{"compound": "ordered Hf0.5Zr0.5O2", "space_group": "P-1, No. 2", "system": "Re_Zr center, an ordered alloy", "method": "r²SCAN with HSE06 band edges", "most positive stable charge [e]": 3, "minimum stable charge q_min [e]": -5}
{"compound": "CH2CNH* → CH2CN* + H* on the Ni/Si-terminated NiSi(010) surface (lattice parameters b < a < c)", "method": "rev-vdW-DF2", "remark": "not checked against measurements", "ΔrE for separately adsorbed species [eV]": 0.36}
{"compound": "hydroxylated anatase TiO2(001) slab with 4.7 terminally bound OH per nm² of surface", "system": "O atom (bonded to Mo) of intact adsorbed MoOCl4, coverage 0.78 per nm²", "method": "HSE06 ΔSCF on r²SCAN+rVV10 geometries", "remark": "not checked against measurements; the real surface's full reconstruction is left out; less sure, as electrons probably drifted into a level that the hole pulls down", "O 1s BE shift (reference: O attached to Mo in MoOCl4 vapor) [eV]": -1.53}
{"compound": "SiHCl3 adsorbed on Si-terminated C54-TiSi2(111) precovered with 3.9 (Cp) per nm²", "system": "1.82 nm² cell", "method": "rev-vdW-DF2", "remark": "the layer has a lower arrangement that the search missed", "longest chlorine-silicon bond length in the adsorbate [Å]": 2.05, "Si-H bond length of the adsorbed species [Å]": 1.48}
{"compound": "α-Al2O3", "system": "(Mg_Al–N_O) defect complex, charge -1, spin 1/2, about C1 symmetry, nucleus: O with 4 Al at 1.85 to 1.98 Å, 2.63 Å from the atom with the most spin", "method": "r²SCAN on HSE06 geometries", "CQ(¹⁷O) [MHz]": 2.26, "atomic spin population (Voronoi partitioning) [electrons]": 0.035}
{"compound": "polar orthorhombic (Pca21) ZrO2 with Ge on 6.25% of the cation sites and Ti on 6.25% of the cation sites", "system": "stress-free, one quasi-random Zr28Ge2Ti2O64 cell", "method": "r²SCAN+rVV10", "remark": "not checked against measurements; the polar phase is strongly distorted; uncertain, as one strain is very soft", "arithmetic mean of the Voigt and Reuss bulk moduli [GPa]": 180, "VRH shear modulus [GPa]": 72}
{"compound": "clean GaAs(110)", "system": "reaction CCl4(g) → CCl3* + Cl* (dissociative adsorption; CCl3 goes to the As atom and Cl to the Ga atom) at two top atoms that face each other across a trough (bare Ga and bare As), 1.35 nm² cell", "method": "transition-state theory on r²SCAN+rVV10", "remark": "this method missed its lab check on barriers; its electronic state is in doubt; the path was followed in a higher electronic state", "log10 of the number of barrier crossings per second per free site from the gas at 1 Torr, 400 °C": 2.4, "log10 of the number of barrier crossings per second per free site from the gas at 1 Torr, 550 °C": 2.5, "log10 of the number of barrier crossings per second per free site from the gas at 1 Torr, 700 °C": 2.6, "log10(k/s⁻¹) from the adsorbed state at 400 °C": 9.9, "log10(k/s⁻¹) from the adsorbed state at 550 °C": 10.5, "log10(k/s⁻¹) from the adsorbed state at 700 °C": 10.8}
{"compound": "amorphous InGaZnO4 of low density (5.24 g/cm³)", "system": "O atom (neighbours Ga at 1.84 Å (which has 3 O), Ga at 1.85 Å (4 O), Zn at 2.13 Å (4 O); 3.4 Å from the defect) at an O vacancy holding one H (charge 0; as H on metal; the missing O was bonded to 2 Ga and 1 Zn; nearest metals Zn at 1.6 Å, Ga at 1.9 Å, Ga at 2.7 Å, Zn at 2.8 Å and Zn at 3.6 Å)", "method": "LAK on r²SCAN geometries", "remark": "not checked against measurements; a learned potential made the glass; this form is never the stable one in HSE06", "¹⁷O isotropic hyperfine coupling constant [MHz]": -43.4, "smallest-magnitude principal component of the oxygen-17 hyperfine interaction [MHz]": -31.8, "oxygen-17 principal hyperfine parameter A of intermediate magnitude [MHz]": -32.1, "oxygen-17 principal hyperfine parameter A of largest magnitude [MHz]": -66.4}
{"compound": "amorphous In-Zn oxide (In:Zn = 1:1)", "system": "O atom (neighbours Zn at 2.04 Å (which has 5 O), In at 2.11 Å (6 O), In at 2.18 Å (3 O), In at 2.23 Å (6 O); 3.4 Å from the defect) at an O vacancy (charge 0; the missing O was bonded to 2 In and 2 Zn; nearest metals In at 1.4 Å, Zn at 1.7 Å, In at 2.6 Å, Zn at 2.7 Å and Zn at 3.0 Å), 1 eV broadening, energy scale calibrated to ZnO's measured peak", "method": "LAK with a full core hole on r²SCAN geometries", "remark": "such values missed their lab check; a learned potential made the glass; it may ionize in a larger cell", "oxygen K-edge XAS onset (0.25 Mb cross-section threshold) [eV]": 531.72, "normalized first moment of the O K-edge XAS spectrum over 528–548 eV [eV]": 538.53, "energy position of peak 1 of 2 in the O K-edge X-ray absorption near-edge structure [eV]": 533.8, "E_peak (O K-edge XAS, 2nd of 2 peaks) [eV]": 539.1}
{"compound": "gas-phase dissociative ionization e⁻ + Mg(OH)(acac) → Mg(acac)⁺ + OH + 2 e⁻", "system": "acac: acetylacetonato", "method": "B2GP-PLYP-D3(BJ)//ωB97X-D3(BJ)", "remark": "not checked against measurements", "thermodynamic threshold (T = 0 K) [eV]": 10.84}
{"compound": "Ru(0001) with 1 ML of H in fcc sites", "system": "N atom (in C16H41HfN4, which has no bond to the surface; bonded to 2 C and Hf; one of 3 alike) of reacted Hf(NEt2)4 (turned into C16H41HfN4 (with H from the slab, with no bond to the surface)), coverage 0.63 per nm²", "method": "RPBE ΔSCF on r²SCAN+rVV10 geometries", "remark": "its lab check passed, but had no case like this; other products may be lower; the hole is probably overscreened in this small cell", "N 1s core-level binding energy (CLBE, Fermi-level reference, aligned to one measured peak) [eV]": 398.63}
{"compound": "otherwise clean InSb(110)", "system": "reaction H* + H* → H2(g) (recombinative desorption) at two top atoms that face each other across a trough (In-H and Sb-H), 1.80 nm² cell", "method": "transition-state theory on rev-vdW-DF2//r²SCAN+rVV10", "remark": "r2SCAN+rVV10 missed its lab check on barriers", "lg(k/s⁻¹) at 300 °C": 9.2, "lg(k/s⁻¹) at 400 °C": 9.7, "lg(k/s⁻¹) at 500 °C": 10.1}
{"compound": "Mo substituting for Al at the coincidence interface of NiAl(110) with O-terminated α-quartz SiO2(0001)", "system": "one solute atom per 1.74 nm², matched at 15:8 surface cells, rotated by 30°, SiO2 strained by 2.9% and 0.8%", "method": "DFT-r2SCAN", "remark": "not checked against measurements; an idealized interface, with no sites tried inside the SiO2; the partner has distorted; the conductor would break within itself first; the fracture surfaces are metastable; the bare oxygen-rich face may have a lower form", "E_seg^FS, substitutional solute from bulk NiAl to the NiAl fracture surface (negative = bound) [eV]": -0.70}
{"compound": "Si2Cl6 precursor or reactant on an unpassivated monoclinic HfO2(001) surface", "system": "coverage 0.95 per nm², intact", "method": "RPBE-D3//r²SCAN+rVV10", "remark": "not checked against measurements; the surface is metastable, as it has a lower form; at best metastable, as a reacted form is lower in r2SCAN+rVV10", "adsorption energy E_ads (negative = exothermic) [eV]": -1.74}
{"compound": "polar orthorhombic (Pca21) ZrO2 with La on 6.25% of the cation sites and Cl on 3.12% of the anion sites", "system": "stress-free, one quasi-random Zr30La2O62Cl2 cell", "method": "DFT-PBEsol", "mean static dielectric constant at fixed strain": 27.7, "clamped static relative permittivity along a (long axis)": 24.0, "static dielectric tensor component ε22 at constant strain": 30.1, "polar-axis (c) static dielectric constant, strain-clamped": 29.1}
{"compound": "HCHO* dissociation to CH2* + O* on PF3/Ir(111) with 2.9 PF3 species/nm²", "system": "1.03 nm² cell", "method": "harmonic transition-state theory on rev-vdW-DF2", "remark": "this method missed its lab check on clean surfaces' barriers; an adsorbed state may be short-lived", "lg(k_rev/s⁻¹) at 300 °C, site-normalised, unit coverages": 3.0}
{"compound": "amorphous In-Zn-O with In:Zn = 1:5", "system": "O atom (bonded to 4 Zn; 3.49 Å from the defect) at two interstitial H from a split H2 (charge 0; as one H on metal and a hydroxyl; the metals nearest to either H are Zn at 1.6 Å, Zn at 2.4 Å, Zn at 2.5 Å, In at 2.6 Å and In at 2.7 Å)", "method": "LAK on r²SCAN geometries", "remark": "such values missed their lab check; a learned potential made the glass; includes a lasting rearrangement of the glass", "¹⁷O quadrupole coupling constant (C_Q) [MHz]": 1.45}
{"compound": "α-cristobalite SiO2(101) with 4.9 single silanols per nm²", "system": "reaction O-SiH2(NHtBu)* + iPrOH → O-SiH2(OiPr)* + tBuNH2 (co-reactant's ligand exchange; following O-H* + SiH2(NHtBu)2 → O-SiH2(NHtBu)* + tBuNH2; the grafted Si is bonded to one O of the surface), 1.63 nm² cell", "method": "HSE06-D3(BJ)//r²SCAN+rVV10 with a ωB97M-V cluster correction", "remark": "not checked against measurements", "reactant adsorption energy (negative if bound) [eV]": -0.89, "final-state energy with the by-product desorbed, referenced to the isolated reactants [eV]": -0.18}
{"compound": "chd adsorbed on Rh(111) precovered with 1.9 acac per nm²", "system": "1.57 nm² cell, acac: acetylacetonate, chd: 1,3-cyclohexadiene", "method": "RPBE//rev-vdW-DF2", "remark": "the same calculation in rev-vdW-DF2 missed its lab check on clean surfaces; the clean surface's cell may differ in width", "shift in adsorption energy vs. the clean surface (positive if weaker) [eV]": 0.67}
{"compound": "Si(100)-(2×1) surface with every surface dimer terminated by one Cl per atom", "system": "etch step (*Si)2(*SiCl)SiCl + Cl(g) → (*Si)(*SiCl)SiCl2 + *Si• (Cl• breaking the Si-Si back bond; biaxially strained by +2%), 1.23 nm² cell", "method": "transition-state theory on RPBE//r²SCAN+rVV10", "remark": "r2SCAN+rVV10 missed its lab check on barriers; a barrierless path may exist; semilocal DFT tends to lower or remove radicals' barriers; the saddle may be that of another motion", "log10(k/s⁻¹) from the adsorbed state at 25 °C": 8.8}
{"compound": "pristine Al(111)", "system": "ordered monolayer of the phosphonic acid C12H27O3P (R-PO(OH)2 → RPO3H* + ½ H2, R = dodecyl), 4.84 molecules per nm², 1 per cell", "method": "r²SCAN+rVV10 on rev-vdW-DF2 geometries", "remark": "not checked against measurements", "WF of the uncoated surface [eV]": 4.21}
{"compound": "cubic SrTiO3 (Pm-3m) with Sn on 12.5% of the Ti sites (2.1×10²¹ cm⁻³)", "system": "periodic array of neutral dopants, at the undoped r2SCAN lattice, no spin-orbit coupling", "method": "LAK on r²SCAN geometries", "remark": "not checked against measurements; forms that distort the whole host were lower", "number of mobile carriers per dopant in the bands of the host": 0.00}
{"compound": "pristine Ta(110)", "system": "C atom (in C2H6Ga; bonded to 3 H and Ga, and to Ta of the surface) of the adsorbed product of the step GaMe3 → GaMe2* + Me*, coverage 0.81 per nm²", "method": "RPBE ΔSCF on r²SCAN+rVV10 geometries", "remark": "its lab check passed, but had no case like this; the product may have lower forms", "C 1s core-level binding energy (CLBE, Fermi-level reference, aligned to one measured peak) [eV]": 283.68}
{"compound": "missing nitrogen atom with 2 added hydrogen atoms near the interface of Si3N4 with the polar faces of GaN", "system": "6.0 Å into the GaN from interface 2, the N face, (000-1), of GaN against Si3N4", "method": "DFT-HSE06", "remark": "one site in one model; its depth differs with its charge", "spin-only total magnetic moment of the supercell, charge state +2 [μB]": 1, "highest Hirshfeld atomic spin density, on Ga, q = +2 [μB]": 0.25}